Simulation summary

DFT-PBEsol predicts that Si on Cu's site in Cu (Fm-3m) (remark: this method missed its lab check) has a principal value of the isotropic elastic dipole tensor, P (positive = expansive) of 0.9 eV.
RPBE gives Ru on a lattice site (Ru_W) in W (Im-3m, cubic) (remark: the same calculation in PBEsol missed its lab check) a principal value of the isotropic elastic dipole tensor, P (positive = expansive) of -3.3 eV.
DFT-r2SCAN predicts that a N-for-S substitution (N_S) in zinc-blende ZnS (F-43m, cubic) (in its lowest form at each charge) (remark: not checked against measurements) has a one third of the trace of the isotropic elastic dipole tensor, Tr(P)/3, in the -1 charge state with the Fermi energy at the valence-band edge (positive if the defect expands the lattice) of -9.6 eV.
DFT-r2SCAN gives an Al antisite on the Sc site (Al_Sc) in L12 ScAl3 (Pm-3m, cubic) (remark: not checked against measurements) a principal value of the isotropic elastic dipole tensor, P (positive = expansive) of -0.4 eV.
DFT-PBEsol gives Sb on Si's site in fluorite-type CoSi2 (Fm-3m) (remark: not checked against measurements) a principal value of the isotropic elastic dipole tensor, P (positive = expansive) of 11.8 eV.
DD-r²SCAN predicts that Li in an interstitial position (Li_i) in diamond-cubic Ge (Fd-3m, cubic) (in its lowest form at each charge) has a one third of the trace of the isotropic elastic dipole tensor, Tr(P)/3, in the +1 charge state with the Fermi energy at the valence-band edge (positive if the defect expands the lattice) of 4.1 eV.
RPBE predicts that Nb on a lattice site (Nb_Ir) in fcc Ir (remark: the same calculation in PBEsol missed its lab check) has a principal value of the isotropic elastic dipole tensor, P (positive = expansive) of 5.7 eV.
DFT-r2SCAN gives a Sn-for-Ni substitution (Sn_Ni) in beta-AlNi (remark: not checked against measurements) a principal value of the isotropic elastic dipole tensor, P (positive = expansive) of 16.3 eV.